Simulation summary

Co2Ni, (001) film, about 10 Å thick ({100} on the underlying cubic axes), with Fe for the outermost Co / HSEsol / density of states within about 0.2 eV of the Fermi level: 0.326 states/eV per atom / largest spin moment on one atom: 3.397 μB
CrRu5Al4 (space group P4/mmm), (110)-oriented surface, slab thickness = 8.4 Å / DFT (r2SCAN) / magnetic moment: 0.2 μB/atom
ordered Cd0.8Zn0.2Se0.4Te0.6 (space group Imm2) / r2SCAN+SOC (remark: doubtful: it includes the strain energy of another functional's geometry) / formation energy: -0.6 eV/atom
Sr8MgIn2 (space group Immm), (010)-oriented surface, slab thickness = 9.6 Å / DFT-PBEsol / density of states within about 0.2 eV of the Fermi level: 0.874 states/eV per atom